{"formula": "Ba8 Nb4 O24 Ti3", "sg": "P-3m1", "case": "carriers: electrons", "xc": "HSE06 without spin-orbit coupling, at 300 K", "conduction-band density of states mass from HSE06 neglecting spin-orbit interaction [m₀]": 1.61}